First-principles data

a-GaZnO (Ga:Zn = 1:2), O atom (bonded to 2 Ga and 1 Zn; to 2 Ga and 2 Zn without the defect; 2.26 Å from the defect) at an O vacancy holding two H (charge +2; as one H on metal and a hydroxyl; the missing O was bonded to 1 Ga and 3 Zn; nearest metals Ga at 1.9 Å, Zn at 1.9 Å, Zn at 2.1 Å, Zn at 2.8 Å and Zn at 3.3 Å)
functional: DFT (r2SCAN)
remark: not checked against measurements; a learned potential made the glass; without the cell's charged background, about 0.2 eV higher per unit of positive charge; with the core hole its sign may differ
initial-state O 1s core-level binding energy shift relative to the O average in the defect-free film: 0.01 eV
initial-state O 1s core-level binding energy shift relative to the same atom in the defect-free structure: 0.16 eV

gaseous Hf(OEt)4, name: tetraethoxohafnium
functional: ωB97X-D3(BJ)
zero-point energy: 7.653 eV

near-interface oxygen vacancy in a-HfO2/a-InGa3Zn2O8, 0.1 Å into the amorphous HfO2 from interface 2
functional: HISS
remark: one site in one model; a metastable level in HSE06; the same calculation in HSE06 missed its lab check
E_t − E_v (+1/0), a-InGa3Zn2O8: 3.24 eV

bare cubic TaN(100), distorted, surface N atom (bonded to 4 Ta, and to Si of the adsorbate; 0.3 Å above the adsorbate-free surface's top heavy atom) beside reacted SiCl4 (split into Si (on N) and 4 × Cl (on Ta)), coverage 0.65 per nm²
functional: PBEsol ΔSCF on r2SCAN+rVV10 geometries
remark: its lab check passed, but had no case like this; the thin slab distorts; the surface is metastable, as it has a lower form; the slab is probably too thin, so it may be 0.4 eV off; other products may be lower
N 1s XPS peak position on a Fermi-referenced binding-energy scale calibrated with one measured line: 397.93 eV
N 1s binding energy shift relative to the substrate peak: -0.70 eV

Pt3Ge in I4/mcm, r2SCAN structure
functional: LAK + Boltzmann transport with a constant mean free path
remark: the same calculation in r2SCAN missed its lab check; the lattice has imaginary phonons at 295 K in one or more functionals
295 K ordinary Hall coeff. (low field, B along a, − for electrons, + for holes): 12.9 ×10⁻¹⁰ m³/C
ordinary Hall resistivity per unit field ρ_H/B at 295 K for weak B along c (negative for electron-like conduction): -31.0 ×10⁻¹⁰ m³/C
orientation-averaged normal Hall coefficient at 295 K (low field, negative for n-type conduction): -1.70 ×10⁻¹⁰ m³/C

SiO2(101) (α-cristobalite, 4.9 single silanols/nm²), band of the antisymmetric C-H stretch of CH3 bonded to C (2 modes per cell) at the reacting site after the step O-H* + Si(nPr)(OMe)3 → O-Si(nPr)(OMe)2* + MeOH, 1.6 nm² cell
functional: rev-vdW-DF2
remark: not checked against measurements; the product may have lower forms
infrared intensity I_⊥ (per cell, field perpendicular to the surface plane): 19 km/mol

m-ZrO2 (001) slab in vacuum (P21/c, 6 cation layers), 2×1 cell, bare
functional: r2SCAN+rVV10
remark: not checked against measurements
surface energy (mean of both faces): 1.81 J/m²
excess energy over the monoclinic bulk crystal (space group P21/c): 505.1 meV per cation
magnitude of the vacuum-level offset between the two faces: 0.00 eV

ZrAl in Cmcm, Zr_Al-V_Al pair
functional: PBEsol + transition-state theory with r2SCAN vibrations
remark: the same calculation in r2SCAN missed its lab check on diffusion in compounds; a lower path may exist
log10 D_d ∥ b (defect diffusivity in cm²/s, T = 300 °C): -20.0